DFT results

We ran DFT (r2SCAN) on antiperovskite Ba3SnO (Pm-3m) and found that its ΔHf is -1.6 eV/atom.

When Cu2CoCrO4 (C2/m) (biaxially strained by -2.4% in the (001) plane) is calculated with hybrid DFT (HSE06), the maximum local spin moment is 2.794 μB.